Simulation summary

| crystal | space group | functional | formation energy [eV/atom] | observed |
|---|---|---|---|---|
| Pt2InGe | Pmmn | r2SCAN+rVV10 | -0.6 | - |
| Co2InAlO6 | P6_3/mcm | r2SCAN+U | -1.8 | - |
| Mg3VN2Se2 | Pca2_1 | r2SCAN+rVV10 | -1.3 | - |
| NbNF2 | P2_1/c | r2SCAN+rVV10 | -2.5 | - |
| Ti3NbGe2 | Pm | r2SCAN meta-GGA | -0.7 | - |
| SrGaS3 | C2 | r2SCAN meta-GGA | -1.4 | - |
| Sr2TiReO6 | I4/m | r2SCAN meta-GGA | -2.9 | - |
| SiI4 | Pa-3 | r2SCAN meta-GGA | -0.4 | formation enthalpy = -189.5 kJ/mol (298 K) |
| LaTiN2 | P4/nmm | r2SCAN meta-GGA | -1.7 | - |
| AuScTe3 | C2/m | r2SCAN+rVV10 | -0.7 | - |
| MgSc2S4 | C2/m | r2SCAN meta-GGA | -2.0 | - |
| Zr2SiO6 | C2 | r2SCAN meta-GGA | -3.5 | - |
| Zr3MoN5 | C2/m | r2SCAN meta-GGA | -1.5 | - |
| Y2C3Se | C2/m | r2SCAN meta-GGA | -0.9 | - |
| Tl2Ca2O5 | Cmc2_1 | r2SCAN meta-GGA | -1.9 | - |
| CdNi2O4 | I4_1/amd | r2SCAN+U | -1.1 | - |
| MnFeSn4 | P4/nbm | r2SCAN meta-GGA | 0.1 | - |
| CuFeRh2O5 | P-6m2 | r2SCAN+U | -1.1 | - |
| SiO | Cmcm | r2SCAN+rVV10 | -1.8 | SiO (amorphous): formation enthalpy = -445.6 kJ/mol, or -2.3091 eV/atom (298 K, recalculated from heats of solution; sublimed and condensed at 900 C, HF solution calorimetry) |
| Cu2MgGeSe4 | Pc | r2SCAN+rVV10 | -0.6 | - |
| Ni3Ga2Sb4 | P2_1/m | r2SCAN+rVV10 | -0.2 | - |
| Fe3V2O8 | P-1 | r2SCAN+U | -2.0 | - |
| MgMo2O7 | P2_1/c | r2SCAN meta-GGA | -2.3 | - |
| Ag2Be2SnS5 | P2_1 | r2SCAN+rVV10 | -0.6 | - |
| TlFeTe2 | P2_1/c | HSE06 hybrid DFT | -0.3 | - |
| V2Fe2C3 | C2/m | r2SCAN meta-GGA | -0.2 | - |
| Fe3O4 | R-3m | r2SCAN meta-GGA | -1.6 | Fe3O4 (magnetite, α, Fd-3m): formation enthalpy = -1118.4 kJ/mol (298 K) |
| LiMgGeOsO6 | Pnn2 | r2SCAN meta-GGA | -1.9 | - |
| YPSe3 | P6_3/m | r2SCAN+rVV10 | -1.0 | - |
| GeTaO4 | Cc | r2SCAN meta-GGA | -2.4 | - |
| Hf2Zn | I4/mmm | r2SCAN meta-GGA | -0.2 | - |
| FeHf2ZrN5 | P6_3/mmc | r2SCAN meta-GGA | -1.3 | - |